Simulation summary

Formula & Symmetry & System & Method & Remark & Substitution energy [eV] \\
\hline
Re3SnS4Te4 & R3m, No. 160 & Se on the S site (next to 3 Re), 1 of 16 replaced & r2SCAN+D3(BJ) & doubtful: it includes the strain energy of another functional's geometry & 0.44 \\